Calculations on Hg<sub>2</sub>Zn<sub>3</sub>MgTe<sub>6</sub> in C2 (-0.8% biaxial strain parallel to (001)) with PBEsol yield a computed band gap of 0.7 eV.

With PBEsol, we obtain for In3IrO in R-3c a computed band gap of 0.0 eV.

With PBEsol, we obtain for ZnIr<sub>2</sub>Sc<sub>2</sub> in Immm a computed band gap of 0.0 eV.

Calculations on WMn<sub>3</sub>O<sub>6</sub> in R-3 with GW (G0W0@r2SCAN) (remark: not the ground state) yield a computed band gap of 2.1 eV.

Calculations on C<sub>3</sub>H<sub>5</sub>AuClN in P2<sub>1</sub>/m (8 GPa) with HSE06+D3 yield a computed band gap of 3.6 eV.

With r2SCAN+rVV10, we obtain for C<sub>15</sub>H<sub>10</sub>O<sub>2</sub> in P-1 (3 GPa) a computed band gap of 1.7 eV.

With HSE06, we obtain for Rb<sub>2</sub>KCs<sub>3</sub>Se<sub>6</sub> in Imm2 a computed band gap of 2.3 eV.

Calculations on Fe<sub>6</sub>CoW in Fmmm with LDA yield a computed band gap of 0.0 eV.